Zr2Cu(1 0 1) surface in I4/mmm, #139, top layer half a plane of Cu, then Zr by DFT (r2SCAN) → surface energy 1.99 J m⁻²
ScSe2(0 0 1) surface in C2/m, #12, top layer Se, then ScSe by DFT (r2SCAN) → surface energy 0.39 J m⁻²